When the reaction O-H* + HfCl4 → O-HfCl3* + HCl at a full inhibitor layer of aniline (bound by aniline + NH2* → C6H6N* + NH3; 3.8 per nm²) on aminated m-HfO2(001) with 3.8 bridging NH2/nm² and 3.8 bridging OH/nm² (1.06 nm² cell, gas at 10 Pa) is calculated with transition-state theory on r²SCAN+rVV10 (remark: not checked against measurements; from a constrained structure, not a true saddle; the slab has a lower form; the true top may be higher; with estimated vibrations), the log10(ν / s⁻¹) of the reaction out of the adsorbed state at 250 °C is 13.1 and the log10 of the first-order rate constant for reaction of the adsorbed species, in s⁻¹, at 250 °C is -8.8.
We ran transition-state theory on r²SCAN+rVV10 on the reaction Hf(OiPr)4 → HfC12H28O4(H)* (in which the surface's Si-H bond parts, with what it took from the surface in brackets; Hf(OiPr)4 = tetraisopropoxohafnium) on Si(100)-(2×1) with two H per dimer, one on each dimer atom (2.36 nm² cell, gas at 10 Pa) (remark: this method missed its lab check on sticking probabilities; with estimated vibrations) and found that its log10(ν / s⁻¹) of the reaction out of the adsorbed state at 250 °C is 11.9 and its log10 of the first-order rate constant for reaction of the adsorbed species, in s⁻¹, at 250 °C is 3.0.
When the reaction Ru(tmm)(CO)3 → Ru(tmm)(CO)2* + CO (Ru(tmm)(CO)3 = tricarbonyl(trimethylenemethane)ruthenium) at a full inhibitor layer of (dimethylamino)trimethylsilane (bound by SiMe3(NMe2) + H* → SiC3H9* + C2H7N; 2.8 per nm²) on wurtzite-type CoO(0001) surface with a bridging OH coverage of 5.7 nm⁻² (model of the native oxide of Co) (1.40 nm² cell, gas at 10 Pa) is calculated with transition-state theory on r²SCAN+rVV10 (remark: not checked against measurements; from a constrained structure, not a true saddle; with estimated vibrations), the log10(ν / s⁻¹) of the reaction out of the adsorbed state at 250 °C is 13.0 and the log10 of the first-order rate constant for reaction of the adsorbed species, in s⁻¹, at 250 °C is -22.6.
We ran transition-state theory on r²SCAN+rVV10 on the reaction Y(MeCp)3 → Y(MeCp)2* + MeCp* (Y(MeCp)3 = tris(methylcyclopentadienyl)yttrium) at a full inhibitor layer of aniline (bound by aniline → C6H6N* + ½ H2; 4.5 per nm²), less one molecule per cell, on bare TiN(100) (1.78 nm² cell, gas at 10 Pa) (remark: not checked against measurements; a surface atom is drawn up, over an unknown barrier; from a constrained structure, not a true saddle; with estimated vibrations) and found that its log10(ν / s⁻¹) of the reaction out of the adsorbed state at 250 °C is 12.0 and its log10 of the first-order rate constant for reaction of the adsorbed species, in s⁻¹, at 250 °C is -55.3.